H-decorated O vacancy near the interface of amorphous HfO₂ on amorphous SiO₂, d_int = 1.5 Å (in a-SiO₂, from interface #1) | TASK (remark: one site in one model; the defect moves or rebonds away from this site; includes a wider rearrangement of the stack; the same calculation in HSE06 missed its lab check) | thermodynamic transition level ε(+1/-1) relative to the valence band maximum of amorphous HfO₂ 3.78 eV